Computed values

Lu2ZnS4 in Pnma, temperature: 300, mass of: Lu, mass: 24.3 by Boltzmann equation in r2SCAN, with Lu's mass set to 24.3 => wave-like tunneling fraction of the lattice thermal conductivity at 300 K from the Boltzmann transport equation in r2SCAN with the mass of one element altered 7.48 %, Γ_4ph/Γ_total of heat-carrying phonons at 300 K (r2SCAN, BTE, mass of one element changed) 6.1 %, phonon MFP at 50% κL accumulation at 300 K from the r2SCAN BTE with the atomic mass of one element modified 81.5 nm, κL along a at 300 K (BTE, r2SCAN, one element's mass modified) 4.41 W/m·K, b-axis lattice thermal conductivity at 300 K (BTE, r2SCAN) with the atomic mass of one element changed 5.88 W/m·K, c-axis lattice thermal conductivity at 300 K from the Boltzmann transport equation in r2SCAN with the atomic mass of one element altered 5.64 W/m·K
tin antimonide (Sn3Sb4) in R-3m by r2SCAN+rVV10 => enthalpy of formation 0.00 eV atom⁻¹
MgZn4O5 in Cm, temperature: 300 by Boltzmann equation in the hybrid HSE06 => direction-averaged lattice thermal conductivity κ_lat at 300 K from the HSE06 phonon BTE 28.09 W/m·K, smallest principal value of the lattice thermal conductivity tensor at 300 K (HSE06) 24.78 W/m·K, κ_lat anisotropy (most conductive over least conductive direction) at T = 300 K in HSE06 1.32, mean relative phonon linewidth at 300 K (HSE06) 0.9 %, wave-like tunneling fraction of κL at 300 K from the Boltzmann transport equation with HSE06 1.39 %
Ba3C3IrN3 in P6_3/m, temperature: 600, carriers: holes, doping: 19 by r²SCAN => P-wave modulus (AMSET input) 84 GPa
lanthanum copper sulfide (LaCuS2) in P2_1/c by r²SCAN => G 39 GPa, Young's modulus E 99 GPa
strontium niobium oxide (Sr14Nb6O29) in P1, element: O, site: O10 by BSE on r2SCAN => Bethe-Salpeter exciton binding energy Eb of the first O 1s absorption peak 1.5 eV, O K-edge linear dichroism 1.73 Mb
copper zinc phosphide (Cu5ZnP) in P4/mmm by phonons alone in r2SCAN, at 300 K => r2SCAN electron mean free path at 300 K 9.9 nm
PbY2O2 in I4/mmm by r2SCAN+rVV10 => crystallographic density Dx 6.81 g/cm³, energy above the convex hull of competing phases -24 meV/atom, cohesive energy per atom 6.34 eV atom⁻¹, DOS at the Fermi level 0.24 per eV per atom
gallium tin telluride (Ga2SnTe) in I-42d by AMSET without the carriers' screening of phonons (r2SCAN's bands fitted to HSE06's, with spin-orbit coupling) => ratio of POP to total scattering rate for holes in the pristine crystal at T = 600 K 80 %, thermoelectric power factor (PF) anisotropy ratio, best/worst axis, with hole doping optimized for the best axis (AMSET, T = 600 K) 1.0, peak thermoelectric power factor (PF) for holes along the most favorable axis calculated with AMSET at 600 K 37.1 μW/(cm K²), σ (p = 10¹⁹ cm⁻³, 600 K, AMSET) 178 S/cm, AMSET carrier mobility at a p-type doping level of 10¹⁹ cm⁻³ and T = 600 K 111 cm²/(V s)
NaV3O8 (sodium trivanadate) in P2_1/m by r2SCAN+rVV10 => lattice contribution to the thermal conductivity along a at 300 K (Boltzmann transport, r2SCAN functional) 1.46 W/m·K, κph(300 K) parallel to b from the Peierls–Boltzmann equation at the r²SCAN level 6.24 W/m·K, lattice thermal conductivity along the c axis at 300 K (BTE, r2SCAN) 1.86 W/m·K, thermal-conductivity-weighted median phonon mean free path at 300 K from r2SCAN BTE calculations 6.9 nm, mean κ_lat at 300 K with no phonon–isotope scattering (r2SCAN phonon BTE) 3.23 W/m·K, four-phonon contribution to the total scattering rate of heat-carrying phonons at 300 K (BTE, r2SCAN) 9.2 %
CdInPSe in R3m by AMSET without the carriers' screening of phonons (r2SCAN's bands fitted to HSE06's, with spin-orbit coupling) => p-type carrier mobility at 600 K computed with AMSET 25 cm²/(V s), maximum p-type power factor at 600 K from AMSET 19.5 μW/(cm K²), p-type Seebeck coefficient S (10¹⁹ cm⁻³, 600 K, AMSET) 402 uV/K, figure of merit zT at 600 K and optimal hole doping, using an assumed value of κl 0.62, second-best-axis μp at 600 K computed with AMSET 29 cm²/(V s), intrinsic hole–polar-phonon scattering rate at 600 K 98.3 per ps
BaMg2O3 in Immm by HSE => magnetic moment per atom 0.00 μ_B/atom
intermetallic TmCuAl in P-62m by r²SCAN (remark: 4f levels left out) => calculated energy gap 0.00 eV
silver zinc indium sulfide (AgZn2InS4) in I-4 by r²SCAN => crystallographic density Dx 4.57 g/cm³, energy above the convex hull of competing phases 13 meV/atom, cohesive energy per atom 3.26 eV atom⁻¹
Ca4Ga3Si in Pmm2 by r²SCAN => crystallographic density Dx 3.23 g/cm³, energy above the convex hull of competing phases 10 meV/atom, cohesive energy per atom 3.26 eV atom⁻¹, DOS at the Fermi level 0.55 per eV per atom
lanthanum gold oxide (LaAuO3) in C2/m, (001) surface plane by r²SCAN => γ_surf 0.74 J m⁻²